First-principles data

According to r2SCAN, a LaHfRh2(110) slab (P4/mmm) (9.2 Å film) has a theoretical energy band gap of 0.00 eV.

According to PBEsol, an Y3PtGa3Sn2(10-10) slab (P-62m) (18.8 Å film) has a theoretical energy band gap of 0.00 eV.

According to HSE06+D3(BJ), NbSiSe (P4/nmm) has a theoretical energy band gap of 0.00 eV.

According to rVV10, a sheet of MoTlOI4 (C2) (1 layer) (remark: not the ground state) has a theoretical energy band gap of 0.37 eV.

At the HSE06 level, a Ca2Cu3(11-20) slab (P-3m1) (8.2 Å film) shows a theoretical energy band gap of 0.00 eV.

According to r2SCAN+D3(BJ), Pd7SnP2 (Fmmm) has a theoretical energy band gap of 0.00 eV.

At the HSE06 level, PbGe4Se2Te3 (Cm) shows a theoretical energy band gap of 0.81 eV.

According to LDA, a Ni2SnAs(001) slab (Pmmn) (13.0 Å film) has a theoretical energy band gap of 0.00 eV.

At the HSE06 level, TiNiPt2Al2 (Pm) shows a theoretical energy band gap of 0.00 eV.

According to HSE12, Ti8Co5Ir3 (I4/mmm) has a theoretical energy band gap of 0.00 eV.

At the HSE06 level, a thin (100)-oriented layer of Ru5Rh (about 12 Å thick ({10-11} on the underlying hexagonal axes), with Ag for the outermost Ru) shows a theoretical energy band gap of 0.00 eV.

According to rMS-RPBEl, a VW2GeSi5(110) slab (I4mm) (6.8 Å film) has a theoretical energy band gap of 0.00 eV.

At the HSE06 level, the (010) surface of Mg5La6Ag (Cmmm) (16.5 Å film) shows a theoretical energy band gap of 0.00 eV.

According to r2SCAN+rVV10, a TiNb4(100) slab (C2/m) (20.2 Å film) has a theoretical energy band gap of 0.00 eV.

At the TM level, the (101) surface of Ta2Sn (I4/mmm) (9.8 Å film) shows a theoretical energy band gap of 0.00 eV.

At the HISS+SOC level, a thin (11-20)-oriented layer of CsPtF6 (about 8 Å thick (on the ordered crystal's own axes)) shows a theoretical energy band gap of 0.00 eV.

At the r2SCAN+D3(BJ) level, a sheet of HfSn2PtSe8 (Cm) (1 layer) shows a theoretical energy band gap of 1.08 eV.

According to HISS, Hf8C2N3 (C2/m) has a theoretical energy band gap of 0.00 eV.

At the LDA level, a Ru2CoCuAl2(101) slab (P4/mmm) (8.3 Å film) shows a theoretical energy band gap of 0.00 eV.

At the HISS+SOC level, a Zr4NiCu(101) slab (P4/mcc) (6.0 Å film) shows a theoretical energy band gap of 0.00 eV.

Measurements on bulk CoSe2 (phase not stated) find a band gap of 0 eV (a metal, no gap). According to PBEsol+DMFT, a CoSe2(100) slab (C2/m) (8.8 Å film) has a theoretical energy band gap of 0.00 eV.

According to HSE06, Cu2HfS3 (P21/m) has a theoretical energy band gap of 1.51 eV.

According to PBEsol, a Cu6Zn5Al(010) slab (Cmmm) (6.3 Å film) has a theoretical energy band gap of 0.00 eV.

According to HSE06+D3(BJ), a 2D form of AsSeCl (P6_3mc) (1 layer) has a theoretical energy band gap of 2.15 eV.

At the rev-vdW-DF2 level, Zr2NiPdBi2 (Pmm2) shows a theoretical energy band gap of 0.00 eV.

According to HSE06, the (11-20) surface of LaPdAuAg (R3m) (11.5 Å film) has a theoretical energy band gap of 0.00 eV.

According to PBEsol, a Mg4Rh2Ag3(10-10) slab (P-3m1) (11.5 Å film) has a theoretical energy band gap of 0.00 eV.

According to PBEsol, the (100) surface of LaPdCuSn2 (P4/nmm) (9.0 Å film) has a theoretical energy band gap of 0.00 eV.

At the r2SCAN level, the (100) surface of AgTlI2 (I4/mcm) (8.2 Å film) shows a theoretical energy band gap of 2.02 eV.

According to HSE06, In3AsS3 (Cm) has a theoretical energy band gap of 1.15 eV.

At the r2SCAN level, the (11-20) surface of Hf4ZnInC2 (P-6m2) (6.5 Å film) shows a theoretical energy band gap of 0.00 eV.

According to r2SCAN, an InVSe2(11-20) slab (P-6m2) (8.2 Å film) has a theoretical energy band gap of 0.00 eV.